First-principles data

| formula | symmetry | case | functional | remark | surface energy [J/m²] |
|---|---|---|---|---|---|
| Co1 Fe1 Ho1(121) surface | Imma, orthorhombic | - | DFT (r2SCAN) | - | 1.73 |
| HfTaFe4 | P-3m1 | (01-11) surface | r2SCAN+rVV10 | - | 3.11 |
| Sc5SiSe5 | C2/m | (101) surface | DFT (r2SCAN) | - | 0.62 |
| Ag2 Br2 Cl2 Zn1(211) surface | Pmn2_1, orthorhombic | - | r2SCAN+rVV10 | perhaps lowered by a distortion | 0.27 |
| O1 Zn2 Zr4(110) surface | P4/mmm, tetragonal | - | DFT (r2SCAN) | - | 1.69 |
| Sc2Cu3Al5 | Cmc21 | (001) surface | DFT (r2SCAN) | - | 1.61 |
| B2 Ir5 Sc2 Ti1(101) surface | P4/mbm, tetragonal | - | DFT (r2SCAN) | - | 2.59 |
| B1 V2(111) surface | I4/m, tetragonal | - | DFT (r2SCAN) | - | 3.66 |
| Mg1 Sr3 Zn3(001) surface | Cmcm, orthorhombic | - | DFT (r2SCAN) | - | 0.53 |
| Ca3 O4 Zn1(0001) surface | R-3c, rhombohedral | - | DFT (r2SCAN) | may be polar | 1.00 |
| VMn2B4 | Immm | (110) surface | DFT (r2SCAN) | - | 2.69 |
| Ga1 O4 P1(211) surface | I-4, tetragonal | - | DFT (r2SCAN) | - | 1.11 |
| Co3 Fe13(112) surface | P4/mmm, tetragonal | - | DFT (r2SCAN) | - | 2.75 |
| Mo1 Zn3(111) surface | Pm-3m, cubic | - | DFT (r2SCAN) | - | 2.04 |
| Ag2 Hg1 Se3 Si1 Te1(001) surface | Cm, monoclinic | - | r2SCAN+rVV10 | may be polar | 0.85 |
| ZrTi2 | P6/mmm | (10-12) surface | DFT (r2SCAN) | - | 1.92 |
| Li10BaMg2 | Fmmm | (011) surface | DFT (r2SCAN) | - | 0.49 |
| Ag1 Cd1 F1 Se1(110) surface | Pmma, orthorhombic | - | DFT (r2SCAN) | perhaps lowered by a distortion | 0.26 |
| Hg1 O1 Zr3(110) surface | Pm-3m, cubic | - | r2SCAN+rVV10 | - | 1.91 |
| La2Fe2Co15 | R-3m | (10-11) surface | DFT (r2SCAN) | - | 1.65 |
| In3 O5 Rb1(101) surface | Pnma, orthorhombic | - | DFT (r2SCAN) | - | 0.66 |
| Ba3 Mo1 N3(11-22) surface | P6_3/m, hexagonal | - | DFT (r2SCAN) | - | 0.67 |
| In1 La2 Te1(111) surface | Cmcm, orthorhombic | - | DFT (r2SCAN) | - | 0.64 |
| Ni4 Zn1 Zr1(331) surface | F-43m, cubic | non-spin-polarized | DFT (r2SCAN) | - | 2.32 |
| Ca3Al2As4 | C2/c | (100) surface | r2SCAN+rVV10 | - | 0.81 |
| Hf4 N4 Sc1(110) surface | I4/m, tetragonal | - | DFT (r2SCAN) | - | 2.22 |
| Fe5 Ir1(101) surface | Cmmm, orthorhombic | - | DFT (r2SCAN) | - | 2.65 |
| Al2 C3 Nb5(10-11) surface | R-3m, rhombohedral | - | r2SCAN+rVV10 | - | 2.70 |
| hexagonal BaAl2O4(10-11) surface | P6_3, hexagonal | - | DFT (r2SCAN) | - | 1.54 |
| Ag2In2Te3S | C2 | (11-1) surface | r2SCAN+rVV10 | - | 0.41 |
| Hf2CuGe2 | P4/mbm | (100) surface | DFT (r2SCAN) | - | 1.37 |
| Mg2 Sn1 Zr1(111) surface | P4/mmm, tetragonal | - | DFT (r2SCAN) | - | 1.07 |